Compound  Symmetry  System  Theory  Remark  Result
ordered Hf0.5Ti0.5O2(100) slab  C2/m, no. 12  film thickness 5.0 Å  PW91  -  electron affinity 3.67 eV
GeBiSbTe4  -  Ga substituting for Ge in a sheet, 1 in 4  GGA-PBE  doubtful  net spin moment of the cell 0.404 μB; largest spin moment on one atom 0.036 μB
CoCu4  C2/m, no. 12  -  EAM (force field)  -  shear modulus (Hill average) 53.28 GPa; Young's modulus (Hill average) 140.9 GPa; Poisson's ratio (Hill average) 0.322
MgCd2Te3  Imm2  Zn substituting for Mg, 1 in 5  GGA-PBEsol  -  lattice constant a 4.568 Å; lattice constant b 13.68 Å; lattice constant c 6.435 Å; mean distance from the doped site to its 4 nearest neighbours 2.649 Å; change in volume per atom -1.198 %
ordered Mg0.75Zn0.25Te  P-43m, no. 215  I at the Te position, 1-in-16 replacement  GGA-PBEsol  doubtful  net spin moment of the cell 0.230 μB; largest spin moment on one atom 0.011 μB
W2V2S7Se  Pm  -  LDA  -  density of states within about 0.4 eV of the Fermi level 0.454 states/eV per atom
nickel monogermanide  -  (100) film, thickness: approx. 8 Å  GGA-PBEsol  -  work function 4.71 eV
titania  Imma, no. 74  N at the O position (site 1 of 2), 5% N doping, +3% biaxial strain in the (100) plane  LDA  -  net spin moment of the cell 1 μB; largest spin moment on one atom 0.748 μB
rock-salt lanthanum monoxide  Fm-3m, no. 225  N at the O position, 1-in-16 replacement  SevenNet-0 (machine-learned potential)  -  substitution energy 2.53 eV
NiSi2  Fm-3m  neutral Si interstitial, 24-atom cell, Ni-rich  MACE-MPA-0 (machine-learned potential)  -  defect formation energy 4.44 eV
Ga3As2Sb  C2  (100) surface, 18.5 Å film  GGA-PBEsol  -  ionization energy 4.72 eV
SnSi4C2Ge3  Cm  Sb substituting for Ge (site 3 of 3), 1 in 9  r2SCAN+D3(BJ)-ATM  doubtful: it includes the strain energy of another functional's geometry  substitution energy 1.01 eV